First-principles data

r2SCAN run on BiMg2(010) surface [Amm2], 7.1 Å thick film (remark: doubtful: it includes the strain energy of another functional's geometry) finished: surface energy = 0.5 J/m²